Computed values

Compound	Space group	Case	Theory	Result
tetragonal Be2SeTe	I-42d	(100) biaxial strain, ε = +0.75%	DFT-PBEsol	min. optical phonon freq. at Γ (imag. as negative) 109.4 cm⁻¹; direction-averaged optical dielectric constant 6.939; n_avg (long-wavelength limit, mean over directions) 2.634
monoclinic BaCaAu2Zn2	C2/m	-	DFT-PBEsol	mean atomic volume 23.7 Å³/atom